Computed values

Fe2NiO4 (space group I2_12_12_1) was studied in r2SCAN+U, where its calculated density equals 5.30 g/cc. Experimentally, Fe2NiO4 (spinel, Fd-3m) has a density of 5.37 g/cm³ (X-ray density).
SnMnBi2S6 (space group C2/m) was studied in r2SCAN+rVV10, where its heat of formation equals -0.6 eV atom⁻¹.